cubic ScN, (0 0 1) slab, 13.5 Å thick | LAK | VBM depth below vacuum: 3.86 eV